Calculated properties

PBE+D3(BJ) gives W₂Nb₂SSe₇ [P3m1] a formation enthalpy of -0.74 eV per atom.
PBEsol+D3(BJ) predicts that InGaAlSb₃ [Imm2] (remark: doubtful: it includes the strain energy of another functional's geometry) has a formation enthalpy of -0.02 eV per atom.
DFT (PBEsol) predicts that ZrSnSe₄ [P2/m] (remark: doubtful: it includes the strain energy of another functional's geometry) has a formation enthalpy of -0.84 eV per atom.
DFT (PBEsol) gives Rb5Sr2As3 [I4/mmm] (remark: doubtful: it includes the strain energy of another functional's geometry) a formation enthalpy of -0.66 eV per atom.
PET-MAD-S 1.6 (machine-learned potential) predicts that CdZn₄S₅ [I4̄m2] has a formation enthalpy of -0.98 eV per atom.
MACE-MPA-0 (machine-learned potential) predicts that La₂ZnZrO₆ [R3̄] has a formation enthalpy of -3.13 eV per atom.
PET-OMat-S (machine-learned potential) predicts that RhAl₃ [P6̄m2] has a formation enthalpy of -0.37 eV per atom.
PBE+D3(BJ) gives Bi₂TeSe [P3m1] a formation enthalpy of -0.26 eV per atom.